Simulation summary

r²SCAN gives Mn2VTa3 (P4/mmm, tetragonal) a principal component of the electric field gradient at the vanadium site of 1.94 ×10²¹ V/m², a V quadrupolar asymmetry parameter η_Q of 0.00, a magnitude of the V quadrupole coupling constant of 2.44 MHz, a highest ν_NQR(V) of 0.523 MHz, a principal component of the electric field gradient at the manganese site of -1.09 ×10²¹ V/m² and a Mn quadrupolar asymmetry parameter η_Q of 0.00. r²SCAN predicts that PdAgSe2 (R-3m, rhombohedral) has a principal component of the electric field gradient at the silver site of -1.31 ×10²¹ V/m², an Ag quadrupolar asymmetry parameter η_Q of 0.00, a principal component of the electric field gradient at the selenium site of 1.52 ×10²¹ V/m² and a Se quadrupolar asymmetry parameter η_Q of 0.00. r²SCAN gives GaZn4Au2 (C2/m, monoclinic) a principal component of the electric field gradient at the gallium site of 4.93 ×10²¹ V/m², a Ga quadrupolar asymmetry parameter η_Q of 0.92, a magnitude of the Ga quadrupole coupling constant of 20.4 MHz and a highest ν_NQR(Ga) of 11.5 MHz. r²SCAN predicts that AlS (Pnnm, orthorhombic) has a principal component of the electric field gradient at the aluminum site of -3.47 ×10²¹ V/m², an Al quadrupolar asymmetry parameter η_Q of 0.11, a magnitude of the Al quadrupole coupling constant of 12.3 MHz, a highest ν_NQR(Al) of 3.68 MHz, a principal component of the electric field gradient at the sulfur site of -8.32 ×10²¹ V/m² and a S quadrupolar asymmetry parameter η_Q of 0.20. r²SCAN predicts that NbURbO6 (Imma, orthorhombic) has a principal component of the electric field gradient at the niobium site of -7.91 ×10²¹ V/m², a Nb quadrupolar asymmetry parameter η_Q of 0.13, a magnitude of the Nb quadrupole coupling constant of 61.2 MHz and a highest ν_NQR(Nb) of 10.2 MHz. r²SCAN gives Al4CoY2Ge2 (I4/mmm, tetragonal) a principal component of the electric field gradient at the aluminum site of 3.95 ×10²¹ V/m², an Al quadrupolar asymmetry parameter η_Q of 0.88, a magnitude of the Al quadrupole coupling constant of 14.0 MHz, a highest ν_NQR(Al) of 3.77 MHz, a principal component of the electric field gradient at the germanium site of 1.99 ×10²¹ V/m² and a Ge quadrupolar asymmetry parameter η_Q of 0.00. r²SCAN predicts that PbGa2O4 (Ama2) has a principal component of the electric field gradient at the lead site of -32.8 ×10²¹ V/m², a Pb quadrupolar asymmetry parameter η_Q of 0.04, a principal component of the electric field gradient at the gallium site of 3.02 ×10²¹ V/m², a Ga quadrupolar asymmetry parameter η_Q of 0.64, a magnitude of the Ga quadrupole coupling constant of 12.5 MHz and a highest ν_NQR(Ga) of 6.65 MHz. r²SCAN gives EuMgSi (Pnma) a principal component of the electric field gradient at the europium site of 7.21 ×10²¹ V/m², a Eu quadrupolar asymmetry parameter η_Q of 0.28, a magnitude of the Eu quadrupole coupling constant of 157 MHz, a highest ν_NQR(Eu) of 46.5 MHz, a principal component of the electric field gradient at the magnesium site of 0.61 ×10²¹ V/m² and a Mg quadrupolar asymmetry parameter η_Q of 0.37.